formula  space group  theory  L* (CIELAB colour)  a*  CIELAB b*  CIELAB chroma
Sc₂MgAu₄Sn  R3̄m  DFT (r2SCAN)  80  3  5  6